DFT results

At the r²SCAN level, chalcopyrite AgGaSe$_2$ shows a modulus of elasticity in shear of 17 GPa and a Young's modulus of 47 GPa.
At the r²SCAN level, Ni$_{18}$AlO$_{38}$ (R$\bar{3}$) shows a modulus of elasticity in shear of 43 GPa and a Young's modulus of 106 GPa.
At the r²SCAN level, BaMn$_2$N$_2$ (I4/mmm) shows a modulus of elasticity in shear of 43 GPa and a Young's modulus of 112 GPa.
According to r²SCAN, YFeGeH (P4/nmm) has a modulus of elasticity in shear of 57 GPa and a Young's modulus of 143 GPa.
At the r2SCAN+U level, CuMnSiO4 (Pnma) shows a modulus of elasticity in shear of 44 GPa and a Young's modulus of 115 GPa.
At the r²SCAN level, Zr$_2$Ni$_6$Al$_5$ (Pm$\bar{3}$) shows a modulus of elasticity in shear of 90 GPa and a Young's modulus of 229 GPa.
According to r²SCAN, Mo$_7$N$_{24}$ (Im$\bar{3}$m) has a modulus of elasticity in shear of 22 GPa and a Young's modulus of 60 GPa.
At the r²SCAN level, BaLa$_3$Y$_2$ScHfO$_{12}$ (P1) shows a modulus of elasticity in shear of 73 GPa and a Young's modulus of 190 GPa.
At the r2SCAN+U level, Mn$_4$O$_7$ (P$\bar{1}$) shows a modulus of elasticity in shear of 82 GPa and a Young's modulus of 208 GPa.
At the r²SCAN level, CrWN$_2$ (P$\bar{3}$m1) shows a modulus of elasticity in shear of 217.7 GPa and a Young's modulus of 535 GPa.
According to r²SCAN, RbK5Si6B18 (Cm) has a modulus of elasticity in shear of 87.4 GPa and a Young's modulus of 202 GPa.
At the r²SCAN level, MnPdBe (P4/mmm) shows a modulus of elasticity in shear of 76 GPa and a Young's modulus of 192 GPa.
At the r²SCAN level, Ag2TaSbO6 (Imm2) shows a modulus of elasticity in shear of 72 GPa and a Young's modulus of 186 GPa.
At the r2SCAN+U level, CdMn$_3$Ti$_2$O$_8$ (Imm2) shows a modulus of elasticity in shear of 48 GPa and a Young's modulus of 130 GPa.
At the r²SCAN level, Fe$_5$CoGaGe (P4/mmm) shows a modulus of elasticity in shear of 68 GPa and a Young's modulus of 179 GPa.
At the r²SCAN level, U$_2$IrZn$_3$ (R$\bar{3}$m) shows a modulus of elasticity in shear of 50 GPa and a Young's modulus of 130 GPa.
At the r2SCAN+U level, Cu$_4$MnFeO$_6$ (Cm) shows a modulus of elasticity in shear of 41 GPa and a Young's modulus of 110 GPa.
According to r2SCAN+U, Mg11Mn7Fe2GaRhGe8O40 (R3m) has a modulus of elasticity in shear of 88 GPa and a Young's modulus of 226 GPa.
According to r²SCAN, MgPo (P6$_3$mc) has a modulus of elasticity in shear of 11 GPa and a Young's modulus of 30 GPa.
According to r²SCAN, Mn$_2$Co$_{12}$P$_7$ (P$\bar{6}$) has a modulus of elasticity in shear of 102 GPa and a Young's modulus of 265 GPa.
At the r²SCAN level, Ir$_2$MnGa (P4/mmm) shows a modulus of elasticity in shear of 105 GPa and a Young's modulus of 275 GPa.
At the r²SCAN level, spinel Y$_2$MgTe$_4$ shows a modulus of elasticity in shear of 15 GPa and a Young's modulus of 41 GPa.
According to r²SCAN, Fe$_6$Ta$_4$O$_{19}$ (P$\bar{3}$1m) has a modulus of elasticity in shear of 30 GPa and a Young's modulus of 83 GPa.
At the r2SCAN+U level, NiOs$_2$O$_6$ (P4$_2$/mnm) shows a modulus of elasticity in shear of 84 GPa and a Young's modulus of 223 GPa.
At the r²SCAN level, Ti$_6$N (R$\bar{3}$) shows a modulus of elasticity in shear of 55 GPa and a Young's modulus of 146 GPa.
At the r2SCAN+rVV10 level, SrBr2Cl4 (Cmce) shows a modulus of elasticity in shear of 8 GPa and a Young's modulus of 22 GPa.
At the r2SCAN+rVV10 level, rock-salt SnS (Fm-3m) shows a modulus of elasticity in shear of 34 GPa and a Young's modulus of 86 GPa. In the lab, SnS (Pnma) shows a shear modulus of 14.5 GPa (ultrasonic pulse echo) and a Young's modulus of 39.6 GPa (ultrasonic pulse echo).
According to r²SCAN, YTh4CdAs4 (I4/m) has a modulus of elasticity in shear of 41 GPa and a Young's modulus of 107 GPa.
At the r2SCAN+U level, LuCr$_2$Mo$_5$O$_{12}$ (R3) shows a modulus of elasticity in shear of 73 GPa and a Young's modulus of 196 GPa.
According to r2SCAN+U, CuCo3O5 (P3m1) has a modulus of elasticity in shear of 42 GPa and a Young's modulus of 109 GPa.
At the r²SCAN level, FeTiN$_2$ (R$\bar{3}$m) (spin polarisation off) shows a modulus of elasticity in shear of 209 GPa and a Young's modulus of 513 GPa.
According to r2SCAN+U, Y$_2$VMoO$_6$ (R3) has a modulus of elasticity in shear of 55 GPa and a Young's modulus of 148 GPa.